{"compound": "Cs2MnS2", "space_group": "Ibam, no. 72", "method": "HSE06", "maximum atomic magnetic moment μ_max [Bohr magnetons]": 4.28, "saturation magnetization [T]": 0.00, "energetic preference for ferromagnetism over the lowest-lying alternative ordering [meV per magnetic atom]": -102}
{"compound": "Cr5Nb2O18W2", "space_group": "P-42_1m, no. 113", "method": "r2SCAN+U", "remark": "the magnetic order is undecided", "maximum atomic magnetic moment μ_max [Bohr magnetons]": 2.49, "saturation magnetization [T]": 0.40, "energetic preference for ferromagnetism over the lowest-lying alternative ordering [meV per magnetic atom]": -5}
{"compound": "MnFeCo2", "space_group": "Pmm2", "method": "OFR2", "maximum atomic magnetic moment μ_max [Bohr magnetons]": 2.38, "saturation magnetization [T]": 0.00, "magnitude of the spin polarization at the Fermi level [%]": 0.00}
{"compound": "Fe2HfSe4", "space_group": "C2/m, no. 12", "method": "r2SCAN+rVV10", "maximum atomic magnetic moment μ_max [Bohr magnetons]": 3.42, "saturation magnetization [T]": 0.00, "energetic preference for ferromagnetism over the lowest-lying alternative ordering [meV per magnetic atom]": -63}
{"compound": "Zr3CoC3", "space_group": "Pmmm", "method": "PBEsol", "maximum atomic magnetic moment μ_max [Bohr magnetons]": 1.06, "saturation magnetization [T]": 0.00, "magnitude of the spin polarization at the Fermi level [%]": 0.00, "energetic preference for ferromagnetism over the lowest-lying alternative ordering [meV per magnetic atom]": -21}
{"compound": "Nd4O9Ru2", "space_group": "P-4, no. 81", "method": "r2SCAN", "remark": "4f moments left out", "maximum atomic magnetic moment μ_max [Bohr magnetons]": 1.60, "saturation magnetization [T]": 0.00, "energetic preference for ferromagnetism over the lowest-lying alternative ordering [meV per magnetic atom]": -79}
{"compound": "ZrMnB4", "space_group": "Pbam", "method": "r2SCAN", "maximum atomic magnetic moment μ_max [Bohr magnetons]": 1.83, "saturation magnetization [T]": 0.00, "magnitude of the spin polarization at the Fermi level [%]": 0.00, "energetic preference for ferromagnetism over the lowest-lying alternative ordering [meV per magnetic atom]": -8}
{"compound": "As3Cr3La", "space_group": "P1, no. 1", "method": "r2SCAN+rVV10", "maximum atomic magnetic moment μ_max [Bohr magnetons]": 3.23, "saturation magnetization [T]": 0.14, "magnitude of the spin polarization at the Fermi level [%]": 13}
{"compound": "Li2Mg6FeGaO8(CO3)2", "space_group": "Pc", "method": "r2SCAN+U", "maximum atomic magnetic moment μ_max [Bohr magnetons]": 3.80, "saturation magnetization [T]": 0.00, "energetic preference for ferromagnetism over the lowest-lying alternative ordering [meV per magnetic atom]": -201.1}
{"compound": "CoGa2Te6V", "space_group": "P-3m1, no. 164", "method": "r2SCAN+rVV10", "maximum atomic magnetic moment μ_max [Bohr magnetons]": 2.36, "saturation magnetization [T]": 0.00, "magnitude of the spin polarization at the Fermi level [%]": 0.00, "energetic preference for ferromagnetism over the lowest-lying alternative ordering [meV per magnetic atom]": -46}
{"compound": "CoIrMnSi", "space_group": "F-43m, no. 216", "method": "r2SCAN+rVV10", "maximum atomic magnetic moment μ_max [Bohr magnetons]": 3.41, "saturation magnetization [T]": 1.19, "magnitude of the spin polarization at the Fermi level [%]": 100, "energetic preference for ferromagnetism over the lowest-lying alternative ordering [meV per magnetic atom]": 209}
{"compound": "Mn4Zn", "space_group": "I4/m, no. 87", "method": "r2SCAN", "maximum atomic magnetic moment μ_max [Bohr magnetons]": 3.76, "saturation magnetization [T]": 0.00, "magnitude of the spin polarization at the Fermi level [%]": 0.00, "energetic preference for ferromagnetism over the lowest-lying alternative ordering [meV per magnetic atom]": -195.2}